We ran HSE06 on F₆MnMoNa (space group P-31c) and found that its largest magnitude of the magnetisation integrated over one Mn-centred atomic sphere is 4.29 μ_B and its largest magnitude of the magnetisation integrated over one Mo-centred atomic sphere is 1.77 μ_B. When Mn₃O₁₃P₃Sr (space group P2₁/m) is calculated with HSE06, the largest magnitude of the magnetisation integrated over one Mn-centred atomic sphere is 3.38 μ_B.